Calculations on Pb7SnS6Se2 [C2/m] (-1% biaxial strain parallel to (100)) with PET-OMAD-S (machine-learned potential) yield a strain energy Es of 0.935 meV per atom and a ⟨σ∥⟩ (tension positive) of -0.560 GPa. With r2SCAN+D3(BJ), we obtain for La2SnBr2 [R-3m] (-1% biaxial strain parallel to (0001)) a strain energy Es of 1.504 meV per atom and a ⟨σ∥⟩ (tension positive) of -0.675 GPa. Calculations on MnP-type NiGe (applied [010]–[100] shear of +0.75%) with PET-OMAD-S (machine-learned potential) yield a strain energy Es of 0.244 meV per atom and a shear stress τ of 0.811 GPa. With PBEsol+D3(BJ), we obtain for AgHg2GaTe4 [I-42m] (-2.25% (001) biaxial strain, out-of-plane dimension fixed) a strain energy Es of 11.24 meV per atom and a ⟨σ∥⟩ (tension positive) of -2.814 GPa. Calculations on MgZnO2 [C2/m] (-3% biaxial strain parallel to (001)) with PET-MAD-S 1.6 (machine-learned potential) yield a strain energy Es of 20.59 meV per atom and a ⟨σ∥⟩ (tension positive) of -12.09 GPa. With EAM (force field), we obtain for Pd2Pb [P63/mmc] (+2% (0001) biaxial strain, out-of-plane dimension fixed) a strain energy Es of 10.44 meV per atom and a ⟨σ∥⟩ (tension positive) of 4.016 GPa. Calculations on chalcopyrite MgSiAs2 (-3% biaxial strain parallel to (100)) with LDA yield a strain energy Es of 12.31 meV per atom and a ⟨σ∥⟩ (tension positive) of -2.921 GPa. With SevenNet-l3i5 (machine-learned potential), we obtain for Ce2O2S [P-3m1] (+2% biaxial strain parallel to (0001)) a strain energy Es of 6.991 meV per atom and a ⟨σ∥⟩ (tension positive) of 2.930 GPa. Calculations on HfSc2PdCu2Zn3 [Amm2] (+0.75% biaxial strain in the (001) plane) with PET-OMat-S (machine-learned potential) yield a strain energy Es of 0.836 meV per atom and a ⟨σ∥⟩ (tension positive) of 1.059 GPa. Calculations on Ti3NbC2N2 [R3m] (uniaxial [11-20] strain of -4.5%) with GFN1-xTB (tight binding) yield a strain energy Es of 20.44 meV per atom and an applied uniaxial stress (σ > 0 for tension) of -16.85 GPa. Calculations on In2O3 [Cmc21] (-3% biaxial strain parallel to (001)) with GGA-PBEsol yield a strain energy Es of 10.36 meV per atom and a ⟨σ∥⟩ (tension positive) of -2.775 GPa. With GGA-PBEsol, we obtain for MgHf2Ni9 [P4/mmm] (+1.6% biaxial strain parallel to (001)) (remark: doubtful) a strain energy Es of 4.677 meV per atom.